First-principles data

formula & case & functional & remark & result \\
\hline
clean RuAl(110) & surface Ru atom (bonded to 6 Al and 4 Ru, and to Ge and Cl of the adsorbate; 0.2 Å above the adsorbate-free surface's top heavy atom) beside reacted GeCl4 (split into ClGe (on Ru) and 3 × Cl (on Al and Ru)), at a coverage of 1.00/nm² & RPBE ΔSCF on r2SCAN+rVV10 geometries & its lab check passed, but had no case like this; other products may be lower & core-level Ru 3d5/2 binding-energy shift (relative to the substrate's own line) 0.29 eV \\
uncovered (111) face of platinum & Ru atom (in O3Ru; bonded to 3 O, and to Pt of the surface) of the adsorbed product of the step RuO4 → RuO3* + O*, at a coverage of 0.94/nm² & r2SCAN ΔSCF on r2SCAN+rVV10 geometries & not checked against measurements; the program warned about the relaxation's electronic state; the product may have lower forms; less sure for a transition metal in a compound & core-level Ru 3d5/2 binding-energy shift (relative to Ru bonded to 4 O in gaseous RuO4, after adding the adsorbate-free surface's work function) -7.60 eV; initial-state part of the Ru 3d5/2 shift (relative to Ru bonded to 4 O in gaseous RuO4, after adding the adsorbate-free surface's work function) -3.24 eV; final-state (screening) part of the Ru 3d5/2 shift (relative to Ru bonded to 4 O in gaseous RuO4, after adding the adsorbate-free surface's work function) -4.36 eV \\
uncovered (0001) face of ruthenium & Ru atom (in C9H10O3Ru; bonded to 4 C and O, and to 2 Ru of the surface) of reacted tricarbonyl(2,3-dimethylbutadiene)ruthenium (split into C8H10O2Ru (on Ru) and CO (on Ru)), at a coverage of 0.99/nm² & PBEsol ΔSCF on r2SCAN+rVV10 geometries & not checked against measurements; other products may be lower; less sure for a transition metal in a compound & core-level Ru 3d5/2 binding-energy shift (relative to Ru bonded to 7 C in gaseous Ru(dmbd)(CO)3, after adding the adsorbate-free surface's work function) -1.88 eV \\
HfO2(-111) (monoclinic, hydroxylated, 2.3 terminal OH nm⁻² + 2.3 bridging OH nm⁻²) & Ru atom (bonded to 7 C) of intact adsorbed tricarbonyl(2,3-dimethylbutadiene)ruthenium, at a coverage of 0.76/nm² & PBEsol ΔSCF on r2SCAN+rVV10 geometries & not checked against measurements; less sure for a transition metal in a compound & core-level Ru 3d5/2 binding-energy shift (relative to Ru bonded to 7 C in gaseous Ru(dmbd)(CO)3) 0.00 eV \\
uncovered (111) face of copper & Ru atom (bonded to 7 C) of intact adsorbed tricarbonyl(1,3-cyclohexadiene)ruthenium, at a coverage of 1.14/nm² & RPBE ΔSCF on r2SCAN+rVV10 geometries & not checked against measurements; at best metastable, as a reacted form is lower; less sure for a transition metal in a compound & core-level Ru 3d5/2 binding-energy shift (relative to Ru bonded to 7 C in gaseous Ru(chd)(CO)3, after adding the adsorbate-free surface's work function) -1.61 eV \\
uncovered (110) face of molybdenum & Ru atom (in C5H5Ru; bonded to 5 C, and to 4 Mo of the surface) of the adsorbed product of the step RuCp2 → Ru(C5H5)* + C5H5*, at a coverage of 0.89/nm² & RPBE ΔSCF on r2SCAN+rVV10 geometries & not checked against measurements; the product may have lower forms; less sure for a transition metal in a compound & core-level Ru 3d5/2 binding-energy shift (relative to Ru bonded to 10 C in gaseous RuCp2, after adding the adsorbate-free surface's work function) -1.64 eV \\
amorphous Si3N4 with NH2 and NH surface densities of 4.3 and 4.3 nm⁻², respectively & Ru atom (in C9H10O2Ru; bonded to 8 C) of reacted RuCpEt(CO)2 (inserted into a surface Si-N bond), at a coverage of 0.86/nm² & HSE06 ΔSCF on r2SCAN+rVV10 geometries & not checked against measurements; one small patch, and a learned potential made the glass; the surface is metastable, as it has a lower form; other products may be lower; less sure for a transition metal in a compound & core-level Ru 3d5/2 binding-energy shift (relative to Ru bonded to 8 C in gaseous RuCpEt(CO)2) -2.73 eV \\
(0001)-oriented α-Al2O3 with its surface hydroxylated to 15.3 bridging OH per nm² & Ru atom (in C5H5Ru; bonded to 5 C, and to 3 O of the surface) of the adsorbed product of the step O-H* + RuCp2 → O-Ru(C5H5)* + CpH, at a coverage of 0.73/nm² & HSE06 ΔSCF on r2SCAN+rVV10 geometries & not checked against measurements; the product may have lower forms; less sure for a transition metal in a compound & core-level Ru 3d5/2 binding-energy shift (relative to Ru bonded to 10 C in gaseous RuCp2) -1.19 eV \\
Ir(111), with a quarter layer of O in fcc hollows (2×2) & Ru atom (in C10H9Ru; bonded to 10 C) of the adsorbed product of the step RuCp2 → C10H9Ru* + H* (RuCp2 dissociates at a C-H bond of a ring), coverage 0.98 per nm² & RPBE ΔSCF on r2SCAN+rVV10 geometries & not checked against measurements; the product may have lower forms; less sure for a transition metal in a compound & core-level Ru 3d5/2 binding-energy shift (relative to Ru bonded to 10 C in gaseous RuCp2, after adding the adsorbate-free surface's work function) -0.27 eV \\